Simulation summary

Calculations on LiRuPb₂O₆ [I4/m] with r²SCAN+rVV10 (remark: doubtful: it includes the strain energy of another functional's geometry) yield a ΔE_f of -1.34 eV per atom.